Calculated properties

With LAK, we obtain for CoPtNi in Imm2, no. 44 (remark: doubtful: the average over energy may be far from the value at the Fermi level itself, and can even change the other way) a DOS within ~0.4 eV of EF of 0.729 states/eV per atom.
Calculations on Fe2PdPtNi4 in Pm (2 + 2 superlattice) with MACE-MPA-0 (machine-learned potential) yield a ΔHf of -0.10 eV per atom.
Calculations on SnSi2 in I41/amd, no. 141 with PET-OMat-S (machine-learned potential) yield a c44 of 50.12 GPa, a polycrystalline Poisson's ratio ν (Hill average) of 0.241, a theoretical Vickers hardness (Hv, empirical model) of 5.942 GPa, a longitudinal sound speed in the polycrystalline material of 5.468 km s⁻¹, a transverse acoustic velocity vT in polycrystalline form of 3.193 km s⁻¹ and a Debye temperature from elastic constants of 360.2 K.
Calculations on FePtB2 in Pmc21, no. 26 with SCAN (remark: doubtful) yield a DOS within ~0.4 eV of EF of 0.333 states/eV per atom.
Calculations on NiRuSi4 in P4/mmm, no. 123 (m/n superlattice, m = 1, n = 1) with PET-OMat-S (machine-learned potential) yield an isotropic shear modulus μ (Hill approximation) of 45.38 GPa and a Young's modulus (Voigt–Reuss–Hill average) of 123.8 GPa.
With LDA, we obtain for a two-dimensional (2D) nanosheet of VS2 (bilayer, one layer rotated by 180°, S directly above S) (remark: doubtful) a work function of 6.27 eV.
With r²SCAN, we obtain for HfZrSO in P3m1, no. 156 (m/n superlattice, m = 1, n = 1) a V/N of 14.7 Å3/atom.
Calculations on NiCoSi in Pnma, no. 62 with GGA-PBEsol yield a V/N of 10.4 Å3/atom.
With PBE+D3, we obtain for a two-dimensional (2D) nanosheet of BiSbSeTe2 (remark: doubtful) a CBM depth below vacuum of 4.96 eV.
With r²SCAN, we obtain for HfZrTi2N2 in Pm, no. 6 (m/n superlattice, m = 1, n = 1) a DOS within ~0.4 eV of EF of 0.464 states/eV per atom.
Calculations on a two-dimensional (2D) nanosheet of InS (180°-twisted bilayer with S in the hollow position) with HSE03 yield a theoretical bandgap energy of 2.03 eV.
Calculations on a sheet of Bi3N4 with GGA-PBE yield a DOS within ~0.2 eV of EF of 0.626 states/eV per atom.